| compound | space group | system | functional | remark | result | measured |
|---|---|---|---|---|---|---|
| AgSi₂P₃(100) surface | Cmc2₁, no. 36 | - | r2SCAN | - | γ_surf 0.53 J/m^2 | - |
| Ni₂Co₃Ti₅Li₃Ge₅ | I4̄m2, no. 119 | - | r2SCAN | - | bulk modulus K 153 GPa | - |
| CoSbS(100) surface | Pbca, no. 61 | spin polarization neglected | r2SCAN | - | γ_surf 1.08 J/m^2 | - |
| Ti₂MgN₃ | C2/m, no. 12 | - | PBEsol | - | shear modulus G 189 GPa; tensile modulus 451 GPa | - |
| ThSiO₄ | I4₁/a, no. 88 | - | MPB, on r²SCAN with the gap of HSE06 | - | lower wavelength bound of a waveguide's anomalous-dispersion regime 520 nm | - |
| IrMg₃O₆ | R3̄, no. 148 | - | r2SCAN | - | bulk modulus K 144 GPa | - |
| Ag₂O₃ | Fdd2, no. 43 | - | HSE06 | - | calculated E_gap 1.71 eV | - |
| LiPtRhO4 | Imma | - | r2SCAN | - | bulk modulus K 122 GPa | - |
| Ta₈Li₇NaCs₁₆O₃₂(101) surface | P1, no. 1 | - | r2SCAN | perhaps lowered by a distortion | γ_surf 0.24 J/m^2 | - |
| In₂CdGeAs₄ | I4̄, no. 82 | - | rev-vdW-DF2 | - | E_f -0.12 eV/atom | - |
| Ga₂ZnGeN₄ | I4̄2m, no. 121 | temperature: 300 | Boltzmann equation in r²SCAN | - | average κ_L at 300 K (BTE, r2SCAN) 85.96 W m⁻¹ K⁻¹; lattice thermal conductivity along the least conductive direction at 300 K (r2SCAN) 85.0 W m⁻¹ K⁻¹; ratio of κ_L in the most conductive direction to that in the least conductive at 300 K (Boltzmann transport, r²SCAN) 1.05; mean relative phonon linewidth at 300 K (BTE, r2SCAN) 0.39 %; coherence fraction κ_C/(κ_P + κ_C) at 300 K from r2SCAN BTE calculations 0.22 % | - |
| ScWB4 | Pbam | - | r2SCAN | - | magnetic moment per atom 0.00 μB per atom | - |
| SiAs₂S₄ | C2, no. 5 | - | r²SCAN+rVV10 | - | magnetic moment per atom 0.00 μB per atom | - |
| Ni(BrO3)2 | P3 | - | r²SCAN+U | - | crystal density 4.16 g/cm³; energy relative to competing phases 88 meV atom⁻¹ | - |
| CuTmAsO | P4/nmm, no. 129 | - | r²SCAN, for the best-conducting or the mean polarisation | - | lowest plasmon energy (best-conducting or mean polarization) 1.94 eV | - |
| SiO2 | Ama2 | - | r²SCAN, of the electrons alone, at long wavelengths | - | birefringence Δn 0.003; RI 1.454 | SiO2 (amorphous, fused silica glass): refractive index 1.458 (at 589 nm); SiO2 (quartz, P3121): size of the birefringence 0.009 (amethyst quartz) |